Computed values

Formula; Symmetry; Functional; Formation energy [eV per atom]; lab value
Rb3Mo7S14F3; C2/m; r²SCAN+rVV10; -1.37; -
RbAgNd2Se4; Cmcm; DFT (PBE); -1.49; -
KNaGeB3; R-3m; DFT (r2SCAN); -0.09; -
VIrP; Pnma; DFT (r2SCAN); -0.81; -
ordered K1.5Na0.5O; P4_2/mcm; hybrid DFT (HSE06); -0.98; -
SrYbSn; Pnma; DFT (PBE); -0.63; -
Li4InF7; F-43m; DFT (r2SCAN); -3.04; -
YMoO3; R3c; r²SCAN+U; -2.93; -
NaMn2O4; C2/m; DFT (PBE); -1.73; -
Al(OH)2F·2H2O; Pnnm; r²SCAN+rVV10; -1.71; -
Ba2HgSn; Fm-3m; DFT (PBE); -0.66; -
Au2Se; Pn-3m; r²SCAN+rVV10; 0.11; -
Ca6MgPt3; P6_3mc; DFT (PBE); -0.69; -
HgI2; P4_2/mnm; r²SCAN+D4; -0.31; HgI2 (α, P42/nmc): formation enthalpy = -25.2 kcal/mol (298 K)
NiCo2TeO6; R3; r²SCAN+U; -1.29; -
YbTa2Te4; Pmm2; r²SCAN+rVV10; -0.62; -
spinel MgRh2O4; Fd-3m; DFT (PBE); -1.26; -
CsCoS2; C2/c; DFT (r2SCAN); -0.86; -
LiCuF4; I4/mcm; DFT (r2SCAN); -2.10; -
PrSeS; P2_1/c; DFT (r2SCAN); -1.93; -
MnCrMoO6; C2/m; DFT (r2SCAN); -2.17; -
BaUSb2N; P4/nmm; DFT (r2SCAN); -1.12; -
HfW2O8; P-3m1; hybrid DFT (HSE06); -2.53; -
EuMgSi; P-62m; DFT (r2SCAN); -0.50; -
Na3NiO4; Pmn21; r²SCAN+U; -1.05; -
Ta2Co; I4/mcm; DFT (PBE); -0.26; -
K3Nb3O6(BO3)2; P31m; DFT (r2SCAN); -2.75; -
Na3AgO; Pm-3m; DFT (r2SCAN); -0.72; -
CaLaMgH7; I4mm; DFT (r2SCAN); -0.51; -
KTiF3; C2/m; r²SCAN+U; -3.22; -
Li6Mn3Sn5O16; P2/m; r²SCAN+U; -2.00; -
K2NiF4-type Sr2SnO4; I4/mmm; r²SCANh; -2.63; -